Computed values

Q: What does rev-vdW-DF2 give for a sheet of monoclinic MnZnBr₄ in #10 (1L)?
A: The calculated band gap is 1.36 eV.

Task: estimate the PBEsol result for a neutral lattice vacancy (v(Si)) (site 4 of 4) in triclinic Si (silicon) in #2 (32 atoms per supercell, pure elements as reference).
Answer: formation energy 2.56 eV

Task: estimate the PBE+rVV10L result for the (0 0 1) surface plane of C54-titanium disilicide (t_film = 4.3 Å).
Answer: density of states within about 0.2 eV of the Fermi level 0.791 states/eV per atom

Q: What does PBE+D3(BJ) give for monoclinic ordered Hf₀.₅Ti₀.₅Se₂ in #12?
A: The density of states within about 0.4 eV of the Fermi level is 0.243 states/eV per atom.

Task: estimate the SCAN result for a neutral missing Sb atom (v(Sb)) in trigonal Mg₃Sb₂ (magnesium antimonide) in #164 (Sb-rich environment, 45 atoms per supercell) (remark: doubtful: it includes the strain energy of another functional's geometry).
Answer: formation energy 2.57 eV

Task: estimate the PBE result for a Bi atom occupying a Pt lattice site (Bi(Pt)) in orthorhombic RhPtO₄ in #65 (sublattice concentration 1/4).
Answer: density of states within about 0.4 eV of the Fermi level 0.585 states/eV per atom

Task: estimate the MACE-MPA-0 (machine-learned potential) result for a neutral missing S atom (v(S)) (site 1 of 4) in triclinic ordered Hg₀.₅Zn₀.₅Ga₂S₄ in #1 (28 atoms per supercell, pure elements as reference).
Answer: formation energy 2.70 eV

Task: estimate the PET-OMAD-S (machine-learned potential) result for a neutral missing As atom (v(As)) (next to 1 Ga and 3 In) in monoclinic ordered In₀.₅Ga₀.₅P₀.₅As₀.₅ in #8 (36 atoms per supercell, pure elements as reference).
Answer: formation energy 2.01 eV

Task: estimate the r²SCAN+rVV10 result for a sheet of orthorhombic SnO (tin monoxide) in #31 (4 monolayers).
Answer: mean distance to the nearest neighbour 2.116 Å and mean spacing of the layers 5.776 Å

In experiments on bulk AgCl (NaCl structure, Fm-3m), the band gap is 3.25 eV (indirect, at low temperature).
Task: estimate the r2SCAN result for the (001) surface of rock-salt AgCl in Fm-3m (11.2 Å film).
Answer: calculated band gap 1.63 eV

Q: What does PBEsol give for the (0001) surface plane of rhombohedral MgNi₄S₆ in #148 (t_film = 5.3 Å)?
A: The surface energy is 1.04 J/m².

Q: What does PBEsol give for a N atom occupying an O lattice site (N(O)) (next to 3 Mg and 2 Zn) in hexagonal ordered Mg₀.₅Zn₀.₅O in #187 (6.25% N doping)?
A: The net spin moment of the cell is 0.916 μB and the largest spin moment on one atom is 0.274 μB.